DFT results

Task: estimate the HSE06 on r2SCAN+rVV10 geometries result for anatase-phase TiO<sub>2</sub> with 1 In substituted for Ti and 1 Li inserted interstitially in a cell of 8 formula units (minimum-energy configuration among those examined, at zero applied stress) (remark: the same calculation in r2SCAN+rVV10 missed its lab check; these methods wrongly put other TiO2 phases below rutile).
Answer: ΔE<sub>tot</sub> w.r.t. the rutile-type phase -67.4 meV per formula unit

Task: estimate the HSE06 on r2SCAN+rVV10 geometries result for anatase-phase TiO<sub>2</sub> with 1 La substituted for Ti and 1 Li inserted interstitially in a cell of 8 formula units (minimum-energy configuration among those examined, at zero applied stress) (remark: the same calculation in r2SCAN+rVV10 missed its lab check; the rutile cell is partly reconstructed; these methods wrongly put other TiO2 phases below rutile).
Answer: ΔE<sub>tot</sub> w.r.t. the rutile-type phase -69.3 meV per formula unit

Q: What does DFT-LDA give for α-PbO<sub>2</sub>-structured TiO<sub>2</sub> with 1 Ti replaced by Ba and 2 O replaced by F in a cell of 16 formula units (minimum-energy configuration among those examined, at zero applied stress) (remark: the same calculation in r2SCAN+rVV10 missed its lab check; the rutile cell is partly reconstructed; the rutile cell can't hold a distortion that may lower it; the α-PbO2-type cell is partly reconstructed; these methods wrongly put other TiO2 phases below rutile; the α-PbO2-type cell's phonons weren't tested)?
A: The ΔE<sub>tot</sub> w.r.t. the rutile-type phase is -63.1 meV per formula unit.

Q: What does DFT (PBEsol) give for anatase-phase TiO<sub>2</sub> in which germanium replaces 4 of the titanium atoms in 8 formula units (one special quasirandom structure, stress-free) (remark: the same calculation in r2SCAN+rVV10 missed its lab check; these methods wrongly put other TiO2 phases below rutile)?
A: The ΔE<sub>tot</sub> w.r.t. the rutile-type phase is 49.0 meV per formula unit.